First-principles data

When Cs4 In1 Nb1 P4 in No. 23 (temperature: 900, bands: hse06, carriers: holes, doping: 19) is calculated with strained cells' stresses (r2SCAN), the P-wave modulus (AMSET input) is 28 GPa.
We ran r²SCAN on calcium gallate in No. 227 (temperature: 300, carriers: electrons, doping: 19) and found that its P-wave modulus (AMSET input) is 222 GPa.
When Mo2 O8 Sn1 W1 in No. 8 (temperature: 300, carriers: electrons, doping: 19) is calculated with r²SCAN, the P-wave modulus (AMSET input) is 360 GPa.
When Se2 Sn3 Te1 in No. 62 (temperature: 600, bands: hse06, carriers: electrons, doping: 19) is calculated with strained cells' stresses (r2SCAN+rVV10), the P-wave modulus (AMSET input) is 51 GPa.
When Cu4CdZnO8 in P2/c is calculated with strained cells' stresses (r2SCAN), the P-wave modulus (AMSET input) is 223 GPa.
We ran strained cells' stresses (r2SCAN+rVV10) on Bi1 Sb1 Te3 in No. 11 (temperature: 600, bands: hse06, carriers: holes, doping: 19) and found that its P-wave modulus (AMSET input) is 54 GPa.
When PbSn2GeTe4 in Cm is calculated with strained cells' stresses (r2SCAN+rVV10), the P-wave modulus (AMSET input) is 66 GPa.
When Al1 Bi1 Te1 in No. 62 (temperature: 600, bands: hse06, carriers: electrons, doping: 19) is calculated with strained cells' stresses (r2SCAN), the P-wave modulus (AMSET input) is 44 GPa.
When In1 Sb1 Se2 Te1 in No. 160 (temperature: 900, bands: hse06, carriers: holes, doping: 19) is calculated with strained cells' stresses (r2SCAN), the P-wave modulus (AMSET input) is 40 GPa.
When Bi1 Pb1 Te4 in No. 164 (temperature: 600, bands: hse06, carriers: holes, doping: 19) is calculated with strained cells' stresses (r2SCAN), the P-wave modulus (AMSET input) is 45 GPa.
When Ag2 Hg1 Si1 Te4 in No. 82 (temperature: 600, bands: hse06, carriers: holes, doping: 19) is calculated with strained cells' stresses (r2SCAN), the P-wave modulus (AMSET input) is 63 GPa.
We ran strained cells' stresses (r2SCAN+rVV10) on Cl4 Cs2 I2 Pd1 in No. 139 and found that its P-wave modulus (AMSET input) is 34 GPa.
We ran strained cells' stresses (r2SCAN+rVV10) on chalcopyrite InGaP2 in No. 122 (temperature: 300, bands: hse06, carriers: holes, doping: 19) and found that its P-wave modulus (AMSET input) is 138 GPa.
When silicon carbide in No. 164 (temperature: 900, bands: hse06, carriers: holes, doping: 19) is calculated with strained cells' stresses (r2SCAN), the P-wave modulus (AMSET input) is 473 GPa.
We ran strained cells' stresses (r2SCAN) on Bi1 Li1 Te2 in No. 166 (temperature: 300, bands: hse06, carriers: holes, doping: 19) and found that its P-wave modulus (AMSET input) is 57 GPa.
When K2GaAlSn4 in P21 (temperature: 900, bands: hse06, carriers: electrons, doping: 19) is calculated with strained cells' stresses (r2SCAN), the P-wave modulus (AMSET input) is 78 GPa.
When Sn2SeS in Pmc21 (temperature: 900, bands: hse06, carriers: holes, doping: 19) is calculated with strained cells' stresses (r2SCAN+rVV10), the P-wave modulus (AMSET input) is 59 GPa.
We ran strained cells' stresses (r2SCAN) on Hg3 Sb4 Sr3 in No. 220 (temperature: 300, bands: hse06, carriers: electrons, doping: 19) and found that its P-wave modulus (AMSET input) is 74 GPa.
When As8 Ba3 Ce3 K1 Pa1 in No. 166 (temperature: 600, bands: hse06, carriers: holes, doping: 19) is calculated with strained cells' stresses (r2SCAN), the P-wave modulus (AMSET input) is 95 GPa.
We ran strained cells' stresses (r2SCAN+rVV10) on SnGe3Se4 in R3m (temperature: 900, bands: hse06, carriers: electrons, doping: 19) and found that its P-wave modulus (AMSET input) is 69 GPa.
We ran strained cells' stresses (r2SCAN+rVV10) on V2O5 in Cc (temperature: 900, bands: hse06, carriers: electrons, doping: 19) and found that its P-wave modulus (AMSET input) is 83 GPa.
When orthorhombic perovskite sodium antimonate (temperature: 300, bands: hse06, carriers: electrons, doping: 19) is calculated with strained cells' stresses (r2SCAN), the P-wave modulus (AMSET input) is 292 GPa.
When Cl5 Cu1 Te1 in No. 85 is calculated with strained cells' stresses (r2SCAN+U+rVV10), the P-wave modulus (AMSET input) is 26 GPa.
We ran strained cells' stresses (r2SCAN+rVV10) on beryllium phosphide in No. 122 (temperature: 300, bands: hse06, carriers: electrons, doping: 19) and found that its P-wave modulus (AMSET input) is 199 GPa.
When Au1 Na2 P1 in No. 63 (temperature: 600, bands: hse06, carriers: electrons, doping: 19) is calculated with strained cells' stresses (r2SCAN), the P-wave modulus (AMSET input) is 58 GPa.
When Ba2AgP in Fm-3m (temperature: 600, bands: hse06, carriers: holes, doping: 19) is calculated with strained cells' stresses (r2SCAN+rVV10), the P-wave modulus (AMSET input) is 70 GPa.
We ran strained cells' stresses (r2SCAN) on H1 N1 Sn2 Sr6 in No. 225 (temperature: 600, bands: hse06, carriers: holes, doping: 19) and found that its P-wave modulus (AMSET input) is 79 GPa.
We ran strained cells' stresses (r2SCAN+rVV10) on Ge2 In1 Sb1 Te6 in No. 146 (temperature: 600, bands: hse06, carriers: holes, doping: 19) and found that its P-wave modulus (AMSET input) is 45 GPa.
When Ba2 N2 Zn1 in No. 139 is calculated with strained cells' stresses (r2SCAN), the P-wave modulus (AMSET input) is 91 GPa.
When schafarzikite-type zinc antimonite (temperature: 900, bands: hse06, carriers: electrons, doping: 19) is calculated with strained cells' stresses (r2SCAN), the P-wave modulus (AMSET input) is 78 GPa.
When PdSiSe in Pca21 (temperature: 900, bands: hse06, carriers: holes, doping: 19) is calculated with strained cells' stresses (r2SCAN+rVV10), the P-wave modulus (AMSET input) is 205 GPa.
We ran strained cells' stresses (r2SCAN) on Bi2 Sr4 Te1 in No. 122 (temperature: 600, bands: hse06, carriers: electrons, doping: 19) and found that its P-wave modulus (AMSET input) is 58 GPa.